When AgNi(SO4)2 (P-1) is calculated with r²SCAN+U, the shear elastic modulus is 25.5 GPa, the Young modulus is 59.7 GPa, the lateral contraction ratio ν is 0.17, the theoretical density is 3.97 g/cc, the K is 23.2 GPa and the elastic anisotropy index Aᵁ is 3.4.
We ran r²SCAN+U on KMnCl3 (Pnma) and found that its shear elastic modulus is 15.5 GPa, its Young modulus is 40.3 GPa, its lateral contraction ratio ν is 0.30, its theoretical density is 2.67 g/cc, its K is 33.8 GPa and its elastic anisotropy index Aᵁ is 0.12. In the lab, KMnCl3 (tetragonal perovskite) shows a density of 2.67 g/cm³ (flotation in toluene).
When tetragonal Ta4FeP (No. 124) is calculated with DFT (r2SCAN), the shear elastic modulus is 118 GPa, the Young modulus is 303 GPa, the lateral contraction ratio ν is 0.28, the theoretical density is 14.4 g/cc, the K is 229 GPa and the elastic anisotropy index Aᵁ is 0.01. As measured, Ta4FeP (P4/mcc) has a density of 14.45 g/cm³ (Nb4CoSi type, X-ray density, X-ray diffraction).
We ran DFT (r2SCAN) on Ca2Ni5Si4 (Fmmm) and found that its shear elastic modulus is 48.1 GPa, its Young modulus is 127 GPa, its lateral contraction ratio ν is 0.32, its theoretical density is 4.91 g/cc, its K is 110 GPa and its elastic anisotropy index Aᵁ is 1.4.
When tetragonal HfIr5Al4 (No. 123) is calculated with DFT (r2SCAN), the shear elastic modulus is 130 GPa, the Young modulus is 332 GPa, the lateral contraction ratio ν is 0.28, the theoretical density is 14.6 g/cc, the K is 247 GPa and the elastic anisotropy index Aᵁ is 0.07.
When rhombohedral Ca3Ni7Zn2 (No. 166) is calculated with DFT (r2SCAN), the shear elastic modulus is 46.9 GPa, the Young modulus is 123 GPa, the lateral contraction ratio ν is 0.31, the theoretical density is 6.20 g/cc, the K is 107 GPa and the elastic anisotropy index Aᵁ is 0.21.
When tetragonal V5WMo4 (No. 123) is calculated with DFT (r2SCAN), the shear elastic modulus is 65.1 GPa, the Young modulus is 179 GPa, the lateral contraction ratio ν is 0.38, the theoretical density is 9.54 g/cc, the K is 242 GPa and the elastic anisotropy index Aᵁ is 1.4.
We ran DFT (r2SCAN) on monoclinic Hf5ZrN4 (No. 12) and found that its shear elastic modulus is 109 GPa, its Young modulus is 279 GPa, its lateral contraction ratio ν is 0.28, its theoretical density is 12.3 g/cc, its K is 211 GPa and its elastic anisotropy index Aᵁ is 0.41.